DFT results

According to r2SCAN on r2SCAN+rVV10 geometries, one N2 molecule in hydrogenated amorphous silicon carbon nitride (SiCN:H) with 39 at.% H (model composition Si36N22C28H54) (bottleneck of one simulation box, ring composition Si13C10N3, nearest atom of the unperturbed glass 1.78 Å from the center, minimum guest–host separation r(N···H) = 2.28 Å) (remark: not checked against measurements; the glass is a bond-switching model) has an E_a for permeation (highest transition state on the easiest route through the glass vs. the free gas) of 0.70 eV and a migration barrier from the lowest-energy site to the highest saddle point on the most favorable path through the glass of 0.74 eV.
At the PBE0-D3(BJ) on r2SCAN+rVV10 geometries level, one He atom in glassy Si4O5N2 (diffusion bottleneck of a single cell, in an Si8N3O5 ring, centered 1.98 Å from the closest atom of the guest-free glass, closest contact d(He–O) = 2.21 Å) (remark: not checked against measurements; a learned potential made the glass) shows an E_a for permeation (highest transition state on the easiest route through the glass vs. the free gas) of 0.46 eV and a migration barrier from the lowest-energy site to the highest saddle point on the most favorable path through the glass of 0.49 eV.
At the r2SCAN+rVV10 level, one H2O molecule in glassy Ta2O5 (remark: not checked against measurements; a learned potential made the glass; for the intact gas, which may also react with the glass; in some cells a lower path may be missing, or the top is approximate, as no saddle converged, or the gas reacts beyond the saddle, or one of the path's saddles is unconfirmed, so the barrier may be too low) shows a permeation energy barrier ΔE_perm (top of the easiest pathway through the glass, with the free gas as zero), median value for 5 cells of 0.95 eV, a ZPVE-corrected permeation energy barrier (top of the easiest percolation path through the glass, free gas taken as zero, median over 5 cells) of 1.05 eV, a median percolation barrier for diffusion through 5 glass cells, each measured from its deepest site of 2.06 eV and a zero-point-corrected migration barrier (maximum along the most favorable pathway through the glass, referenced to the deepest site, median of 5 simulation cells) of 2.03 eV.
According to rev-vdW-DF2 on r2SCAN+rVV10 geometries, one He atom in glassy Al2SiO5 (diffusion bottleneck of a single cell, in an Al3Si2O5 ring, centered 1.78 Å from the closest atom of the guest-free glass, closest contact d(He–O) = 2.06 Å) (remark: not checked against measurements; a learned potential made the glass) has an E_a for permeation (highest transition state on the easiest route through the glass vs. the free gas) of 1.16 eV.
According to r2SCAN+rVV10, one Ar atom in SiN:H (amorphous, H content 20 at.%, model Si44N62H26) (at the diffusion-path bottleneck for a single cell, surrounding ring of 7 Si and 7 N, nearest atom of the undisturbed glass 1.72 Å from the centre, closest gas–glass pair Ar–H at 2.33 Å) (remark: not checked against measurements; the glass is a bond-switching model; bonds of the glass change) has an E_a for permeation (highest transition state on the easiest route through the glass vs. the free gas) of 3.18 eV, a migration barrier from the lowest-energy site to the highest saddle point on the most favorable path through the glass of 2.76 eV and a zero-point energy correction to the permeation barrier of 0.03 eV.
According to r2SCAN+rVV10, one CH4 molecule in a-SiO2 (normal density, bond-switching model) (at the bottleneck of one simulation cell, within a ring of 7 Si and 7 O, centered 2.29 Å from the nearest atom of the unperturbed glass, shortest contact H···O 2.18 Å) (remark: not checked against measurements; the glass is a bond-switching model) has an E_a for permeation (highest transition state on the easiest route through the glass vs. the free gas) of 1.28 eV, a migration barrier from the lowest-energy site to the highest saddle point on the most favorable path through the glass of 1.59 eV and a zero-point energy correction to the permeation barrier of 0.14 eV.
According to PBE0-D3(BJ) on r2SCAN+rVV10 geometries, one N2 molecule in hydrogenated amorphous silicon carbon nitride (SiCN:H) with 21 at.% H (model composition Si46N32C26H28) (remark: not checked against measurements; the glass is a bond-switching model; for the intact gas, which may also react with the glass; may be too low, as a cell with no path isn't counted; in some cells the gas only turns or shifts at the saddle, or the gas is partly an ion, which semilocal DFT favours, or the top is approximate, as no saddle converged) has a permeation energy barrier ΔE_perm (top of the easiest pathway through the glass, with the free gas as zero), median value for 4 cells of 1.89 eV.
According to rev-vdW-DF2 on r2SCAN+rVV10 geometries, one H2 molecule in glassy InGaZnO4 (diffusion bottleneck of a single cell, in an Ga3In1O4 ring, centered 1.88 Å from the closest atom of the guest-free glass, closest contact d(H–O) = 1.95 Å) (remark: not checked against measurements; a learned potential made the glass; for the intact gas, which may also react with the glass) has an E_a for permeation (highest transition state on the easiest route through the glass vs. the free gas) of 1.69 eV and a migration barrier from the lowest-energy site to the highest saddle point on the most favorable path through the glass of 1.71 eV.
At the rev-vdW-DF2 on r2SCAN+rVV10 geometries level, one HF molecule in fluorinated silica glass (SiOF) at 7 at.% F (simulated as Si36F8O68) (at the bottleneck of one simulation cell, within a ring of 7 Si and 7 O, centered 2.06 Å from the nearest atom of the unperturbed glass, shortest contact H···O 1.77 Å) (remark: not checked against measurements; the glass is a bond-switching model) shows an E_a for permeation (highest transition state on the easiest route through the glass vs. the free gas) of 0.04 eV and a migration barrier from the lowest-energy site to the highest saddle point on the most favorable path through the glass of 0.46 eV.
According to rev-vdW-DF2 on r2SCAN+rVV10 geometries, one NH3 molecule in organosilicate glass (SiCOH) with two methyl groups to three Si (modelled as Si27C18O45H54) (at one cell's bottleneck, centred 1.74 Å from the nearest atom of the undisturbed glass, closest contact H to H 2.08 Å) (remark: not checked against measurements; the glass is a bond-switching model; a lower path may be missing; the top is approximate, as no saddle converged) has an E_a for permeation (highest transition state on the easiest route through the glass vs. the free gas) of 0.19 eV and a migration barrier from the lowest-energy site to the highest saddle point on the most favorable path through the glass of 0.66 eV.
At the r2SCAN+rVV10 level, one Xe atom in hydrogen-free a-SiOC containing 9 at.% carbon (Si42C10O64 cell) (diffusion bottleneck of a single cell, in an Si10C1O9 ring, centered 2 Å from the closest atom of the guest-free glass, closest contact d(Xe–O) = 2.75 Å) (remark: not checked against measurements; the glass is a bond-switching model) shows an E_a for permeation (highest transition state on the easiest route through the glass vs. the free gas) of 2.05 eV, a migration barrier from the lowest-energy site to the highest saddle point on the most favorable path through the glass of 2.47 eV and a zero-point energy correction to the permeation barrier of 0.01 eV.
According to r2SCAN on r2SCAN+rVV10 geometries, one NH3 molecule in organosilicate glass (SiCOH) with CH3/Si = 1 (Si22C22O33H66 model) (remark: not checked against measurements; the glass is a bond-switching model; in some cells what the saddle joins is unconfirmed, or the barrier is only a lower bound for its path, or a lower path may be missing, or one of the path's saddles is unconfirmed, so the barrier may be too low, or the top is approximate, as no saddle converged, or the gas only turns or shifts at the saddle) has a permeation energy barrier ΔE_perm (top of the easiest pathway through the glass, with the free gas as zero), median value for 5 cells of 0.16 eV and a median percolation barrier for diffusion through 5 glass cells, each measured from its deepest site of 0.38 eV.
At the r2SCAN on r2SCAN+rVV10 geometries level, one triplet O2 molecule in Si40C44H60 model of a-SiC:H at 42 at% H (at the diffusion-path bottleneck for a single cell, surrounding ring of 9 Si and 9 C, nearest atom of the undisturbed glass 1.66 Å from the centre, closest gas–glass pair O–H at 1.87 Å) (remark: not checked against measurements; the glass is a bond-switching model; the search can miss sites where the gas takes an electron or reacts) shows an E_a for permeation (highest transition state on the easiest route through the glass vs. the free gas) of 1.76 eV and a migration barrier from the lowest-energy site to the highest saddle point on the most favorable path through the glass of 1.64 eV.
According to r2SCAN on r2SCAN+rVV10 geometries, one CH4 molecule in a-Si:H with C_H = 10 at.% (simulation cell: H12Si108) (at the bottleneck of one cell, 9-membered Si ring, centered 1.64 Å from the nearest atom of the unperturbed glass, shortest contact H–H 1.96 Å) (remark: not checked against measurements; a learned potential made the glass; bonds of the glass change; a lower path may be missing) has an E_a for permeation (highest transition state on the easiest route through the glass vs. the free gas) of 6.22 eV and a migration barrier from the lowest-energy site to the highest saddle point on the most favorable path through the glass of 5.89 eV.
According to rev-vdW-DF2 on r2SCAN+rVV10 geometries, one NH3 molecule in amorphous hydrogenated carbon (a-C:H) containing 36 at.% hydrogen (C96H54 model) (remark: not checked against measurements; the glass is a bond-switching model; for the intact gas, which may also react with the glass) has a permeation energy barrier ΔE_perm (top of the easiest pathway through the glass, with the free gas as zero), median value for 5 cells of 1.63 eV and a median percolation barrier for diffusion through 5 glass cells, each measured from its deepest site of 1.97 eV.
At the PBE0-D3(BJ) on r2SCAN+rVV10 geometries level, one Kr atom in OSG (SiCOH) with one methyl group per three Si atoms (modeled as Si30C10O55H30) (diffusion bottleneck in a single cell, its center 1.07 Å from the closest atom of the guest-free glass, closest contact d(Kr–H) = 2.66 Å) (remark: not checked against measurements; the glass is a bond-switching model) shows an E_a for permeation (highest transition state on the easiest route through the glass vs. the free gas) of 0.55 eV and a migration barrier from the lowest-energy site to the highest saddle point on the most favorable path through the glass of 0.78 eV.